r2SCAN meta-GGA gives BaHg2P2 (space group I4_1/amd, #141) a volume of 30.6 Å³/atom.
r2SCAN meta-GGA gives MgMnNi4 (space group F-43m, #216) a volume of 12.4 Å³/atom.